Calculations on a C atom (in a molecule with no bond to the surface; bonded to H, 2 C and Ru; one of 5 alike) of intact adsorbed (2,4-dimethylpentadienyl)(ethylcyclopentadienyl)ruthenium on amorphous SiO₂ bearing 4.1 OH groups per square nanometer (coverage 0.69 per nm²) with r²SCAN ΔSCF on r²SCAN+rVV10 geometries (remark: not checked against measurements; one small patch, and a learned potential made the glass; the surface is metastable, as it has a lower form) yield a core-level C 1s binding-energy shift (relative to C bonded to H, 2 C and Ru in gaseous Ru(EtCp)(dmpd), 1.43, 1.43 and 2.22 Å from its heavy neighbours) of 0.12 eV, an initial-state part of the C 1s shift (relative to C bonded to H, 2 C and Ru in gaseous Ru(EtCp)(dmpd), 1.43, 1.43 and 2.22 Å from its heavy neighbours) of 0.75 eV and a final-state (screening) part of the C 1s shift (relative to C bonded to H, 2 C and Ru in gaseous Ru(EtCp)(dmpd), 1.43, 1.43 and 2.22 Å from its heavy neighbours) of -0.63 eV.